We ran vdW-DF2 on PH3 on O-precovered Ru(0001) (quarter monolayer, hcp hollows, 2×2 periodicity) (coverage 0.99 per nm², reacted: split into PH2 (on Ru) and H (on Ru), 1 P-H bond opened) (remark: not checked against measurements; other products may be lower) and found that its adsorption energy of the reacted state relative to the gas-phase molecule (negative if exothermic) is -0.89 eV.
When a Cl atom (bonded to Al) of intact adsorbed AlMe2Cl on (101) surface of α-cristobalite SiO2 bearing 2.4 trimethylsiloxy and 2.4 OH groups per square nanometer (coverage 0.61 per nm²) is calculated with HSE06 ΔSCF on r²SCAN+rVV10 geometries (remark: its lab check passed, but had no case like this; one of several forms of this termination), the Cl 2p3/2 core-electron binding energy (CEBE) from the adsorbate-free substrate's vacuum level on a scale anchored to one measured line is 203.19 eV.